| formula | symmetry | system | functional | remark | result | experimental value |
|---|---|---|---|---|---|---|
| Pt5Pd2Zn | Pbam, #55 | Mn_Pt (site 3 of 3), 10% Mn | LDA | - | DOS near EF (about ±0.4 eV) 0.996 states/eV per atom; spin polarization ratio near the Fermi energy 6.18 %; total magnetic moment per cell 4.383 μ_B; largest single-site spin moment (m_max) 3.567 μ_B | - |
| KInO2 | P63/mmc | - | HISS | doubtful | harmonic average of the effective mass of holes over crystal directions 1.599 m_e | - |
| VCoPtPd | I-4m2, #119 | Ir_Co, 1 in 8 | r2SCAN | doubtful | substitution energy E_sub -0.27 eV | - |
| AgCu9 | Cmmm, #65 | - | HISS | - | DOS near EF (about ±0.4 eV) 0.187 states/eV per atom | - |
| ZnSe | P42/mnm, #136 | - | EV93 | - | calculated largest energy gap near the Fermi level 2.090 eV; calculated gap between the highest occupied and lowest unoccupied levels 2.090 eV | ZnSe (phase not stated): band gap = 2.8 eV (77 K) |
| ScPtGaAl | Cmc21 | (110) surface, 11.5 Å film | HISS | - | calculated energy band gap 0.00 eV | - |
| Fe4Ni5 | Immm, #71 | (0 1 0) surface plane, 17.6 Å film | PBEsol | - | DOS near EF (about ±0.2 eV) 0.981 states/eV per atom; spin polarization ratio near the Fermi energy -66.68 %; largest single-site spin moment (m_max) 2.892 μ_B | - |
| CsCrSe2 | R-3m, #166 | (11-20) surface plane, 9.6 Å film | r²SCAN+rVV10 | - | ionization potential (IP) 3.35 eV | - |
| BaZn2Sb2 | P4/nmm, #129 | (1 0 0) surface plane, 5.0 Å film | LDA | doubtful | DOS near EF (about ±0.2 eV) 0.378 states/eV per atom | - |
| Ba6ZnHg2In3 | Immm, #71 | - | r2SCAN | - | bulk elastic modulus 25 GPa | - |
| Ta5NbMo6 | Immm | (001) surface, 20.3 Å film | vdW-DF3-opt2 | - | DOS near EF (about ±0.2 eV) 0.747 states/eV per atom | - |
| In2PSb | P3m1, #156 | Sb_i⁰, 36-atom cell, from the pure elements | BEEF-vdW | doubtful: it includes the strain energy of another functional's geometry | defect formation enthalpy ΔHf 1.89 eV | - |
| Cd4MgS3Se2 | Cm, #8 | - | PBEsol | - | mean atomic volume 25.7 A^3/atom | - |
| Ta4NbW | P4/mmm | (110) surface, 4.6 Å film | LDA | doubtful: it includes the strain energy of another functional's geometry | surface energy per unit area 2.76 J/m^2 | - |
| Mg4Au2Sn | R-3m | neutral Sn vacancy, 28-atom cell | r2SCAN | - | DOS near EF (about ±0.4 eV) 0.337 states/eV per atom | - |
| V5W11 | P4/mmm, #123 | Va_V⁰ (site 1 of 3), 32-atom cell | r²SCAN+SOC | - | DOS near EF (about ±0.4 eV) 0.592 states/eV per atom | - |
| HfNb7C6Si2 | P3m1, #156 | - | MGGAC | - | DOS near EF (about ±0.4 eV) 0.384 states/eV per atom | - |
| RuNi3Al4 | P4/mmm, #123 | (1 1 0) surface plane, 4.2 Å film | N12 | - | calculated energy band gap 0.00 eV | - |
| Ca2VO3 | Immm, #71 | neutral vanadium-on-calcium antisite, 36-atom cell | HSE06 | - | mean outward relaxation of the nearest neighbours around the defect -0.090 angstrom; maximum host-atom displacement 0.093 angstrom | - |
| Nb2Fe3Co | R-3m, #166 | Ru_Fe, 1 in 12 | HSE06 | - | DOS near EF (about ±0.4 eV) 0.563 states/eV per atom; spin polarization ratio near the Fermi energy 40.04 %; total magnetic moment per cell 41.98 μ_B; largest single-site spin moment (m_max) 3.258 μ_B | - |
| GeO2 | Ama2, #40 | Se_O (site 2 of 3), 1 in 24 | HSE06 | - | length of lattice vector a 8.883 angstrom; cell length b 9.068 angstrom; unit cell dimension c 5.127 angstrom; average distance from the impurity site to the 2 nearest atoms 2.307 angstrom; lattice volume change on a per-atom basis 2.550 % | - |
| SrInP | Pnma, #62 | (1 0 0) surface plane, 7.4 Å film | PBEsol | - | electron work function 3.72 eV | - |
| CaMgIn | P4/nmm, #129 | - | r²SCAN+SOC | doubtful | DOS near EF (about ±0.2 eV) 0.408 states/eV per atom | - |
| Hf5Pd3 | P4/mmm | (110) surface, 11.4 Å film | r2SCAN | - | average nearest-neighbor distance 2.766 angstrom; film thickness t from the outermost nuclear positions 9.618 angstrom; shortest interatomic contact 2.697 angstrom | - |
| Zn8AgSe9 | R3m, #160 | far pair | HSE06 | - | calculated largest energy gap near the Fermi level 2.115 eV; calculated gap between the highest occupied and lowest unoccupied levels 0.000 eV | - |
| Pt6Zn8Al | R-3, #148 | - | r²SCAN+SOC | - | DOS near EF (about ±0.4 eV) 0.372 states/eV per atom | - |
| HfZr4N4 | I4/m, #87 | Bi_Hf, 1 in 4 | PBEsol | - | DOS near EF (about ±0.4 eV) 0.367 states/eV per atom | - |
| ScAsS | P4/nmm | neutral S-on-As antisite, 48-atom cell | AM05 | - | calculated gap between the highest occupied and lowest unoccupied levels 0.000 eV | - |
| Co3N | P6322 | - | PBEsol | - | length of lattice vector a 4.463 angstrom; unit cell dimension c 4.276 angstrom | - |
| TaW3Mo4 | Immm, #71 | - | PET-MAD-S 1.6 (machine-learned potential) | without LO-TO splitting | ω_max(Γ) 217 cm^-1 | - |
| Zr2TiGeO8 | Cmmm, #65 | P_O (next to 1 Ge and 2 Zr), 1 in 32 | PBEsol | - | calculated gap between the highest occupied and lowest unoccupied levels 0.302 eV | - |
| NbRu3Ge2 | P4/mmm, #123 | - | HSE06 | - | DOS near EF (about ±0.2 eV) 0.458 states/eV per atom | - |